Calculations on trigonal MgInGaF6 in #149 with r2SCAN yield an electron density of states mass of 1.9 m_e, an effective density of conduction states at 300 K of 6.4e+19 per cm³, a distance to the next conduction band of 1.36 eV, a hole mass of 1.7 m_e, a hole density of states mass of 2.6 m_e and an effective density of valence states at 300 K of 1.1e+20 per cm³. Calculations on cubic NaLuPd6O8 in #200 with r2SCAN yield an electrons per atom (filled shells, O 2p) of 4.9 and a band centre from the Fermi level (filled shells, O 2p) of -5.04 eV. With r2SCAN, we obtain for LaY2Al in P4/mmm a width of hyperbolic range of 0.00 eV and a mean interband ε2 from 800 to 2500 nm of 32. With r2SCAN, we obtain for Mg2PN3 in Cmc21 a shear modulus of 94.3 GPa, a Young's modulus of 237 GPa, a Poisson ratio of 0.26, a density of 3.12 g/cm³, a hydrostatic bulk modulus of 159 GPa and a universal anisotropy index of 0.45.